Calculated properties

Formula, Case, Method, d(H–Cl) for the bond formed by the reaction [Å], H–Cl Mayer BO (bond made in the reaction)
transition state of the gas-phase protolysis Ti(NH2)CpCl2 + NH3 → Ti(NH2)2CpCl + HCl, "singlet path, step 1 of 2", ωB97X-D3(BJ), 1.81, 0.43
"reactant complex (RC) for YCl3 + (CH3)3CNH2 → Y((CH3)3CNH)Cl2 + HCl (protolysis, gas phase)", singlet, ωB97X-D3(BJ), 3.18, 0.00
reactant complex of the protolysis reaction ZnCl2 + (CH3)2NNH2 → Zn(CH3N(CH3)NH)Cl + HCl in the gas phase, singlet, ωB97X-D3(BJ), 2.58, 0.05
Ta(CH3O)Cl4···CH3OH precursor complex on the gas-phase protolysis pathway to Ta(CH3O)2Cl3 + HCl, singlet, ωB97X-D3(BJ), 2.46, 0.03